First-principles data

When a vacancy of Si next to interstitial O in diamond cubic Si in Fd-3m (charge -1, spin 1/2, about C2v symmetry, nucleus: Si with 3 Si at 2.33 to 2.38 Å, with the most spin, mean of 2 alike) is calculated with HSE06 (remark: the isotropic part lacks core polarization), the isotropic hyperfine interaction with the ²⁹Si nucleus is -403 MHz and the silicon-29 dipolar hyperfine coupling constant (A∥ − A_iso)/2 is -27.9 MHz.